Computed values

[r2SCAN meta-GGA] Sc2GaN3 [P-3m1], Cd at the Ga position, on 1 of 4 sublattice sites (remark: doubtful: it includes the strain energy of another functional's geometry): substitution energy = 2.96 eV
[DFT-LDA] ordered PdSe0.5Te0.5(11-20) [P-6m2], slab thickness = 6.1 Å: density of states N(E) averaged over approximately EF ± 0.2 eV = 0.504 states/eV per atom